DFT results

crystal; case; method; remark; result
amorphous indium-zinc oxide (1:3 In:Zn); "O atom (neighbours Zn at 1.93 Å (which has 4 O), Zn at 2.01 Å (5 O), In at 2.11 Å (6 O), Zn at 2.23 Å (4 O); 3.99 Å from the defect) at interstitial H (charge -1; as H on metal; nearest metals Zn at 1.5 Å, Zn at 1.8 Å, Zn at 2.1 Å, Zn at 2.7 Å and Zn at 3.1 Å)"; LAK ΔSCF on r²SCAN geometries; "not checked against measurements; a learned potential made the glass; usually not the lowest form at this charge; without the cell's charged background, about 0.2 eV higher per unit of positive charge"; O 1s core-level binding energy shift relative to the O average in the defect-free film -0.26 eV
bilayer of a-HfO2 on top of a-In2O3; "O atom (bonded to 1 S at 1.51 Å and 2 Hf at 2.27 to 2.35 Å; bonded to the added S; 1.5 Å into the amorphous HfO2 from the interface) at an O vacancy with added S (charge +6; 2.2 Å into the amorphous HfO2 from the interface) in a stack"; PBEsol ΔSCF on HSE06 geometries; "atoms' shifts narrowly missed their lab check; one small model of the interface; includes a wider rearrangement of the stack"; "O 1s core-level shift (CLS) referenced to the same atom in the defect-free cell 3.59 eV; O 1s initial-state shift referenced to the same atom without the defect 3.05 eV; final-state term of ΔE_B(O 1s) relative to the same atom in the defect-free model 0.54 eV"
layer of (100)-oriented o-HfO2 with an amorphous Al2O3 underlayer; "O atom (bonded to 3 Al at 1.77 to 1.78 Å; 3.8 Å into the amorphous Al2O3 from the interface) in a stack"; PBEsol ΔSCF on HSE06 geometries; "atoms' shifts narrowly missed their lab check; one small model of the interface"; "O 1s CLS vs. mean BE inside a-Al2O3 0.53 eV; initial-state O 1s CLS (vs. a-Al2O3 interior average) 0.38 eV; final-state screening component of the O 1s XPS shift from the mean line in the bulk-like region of the amorphous Al2O3 0.15 eV"
amorphous In-Zn oxide (In:Zn = 1:1); "O atom (neighbours Zn at 1.95 Å (which has 4 O), Zn at 1.96 Å (4 O), In at 2.10 Å (3 O), In at 2.51 Å (5 O); 2.86 Å from the defect) at an O vacancy (charge 0; the missing O was bonded to 1 In and 2 Zn; nearest metals In at 1.2 Å, Zn at 1.8 Å, Zn at 1.8 Å, In at 3.4 Å and Zn at 3.5 Å)"; HSE06 ΔSCF on r²SCAN geometries; "not checked against measurements; a learned potential made the glass"; O 1s core-level binding energy shift relative to the O average in the defect-free film 0.01 eV